Calculated properties

At the r²SCAN level, Mn₅B₃O₉F in #8 shows a largest single-site spin moment (m_max) of 4.590 Bohr magnetons.
According to rev-vdW-DF2, MnScSe₃ in #12 has a largest single-site spin moment (m_max) of 3.481 Bohr magnetons.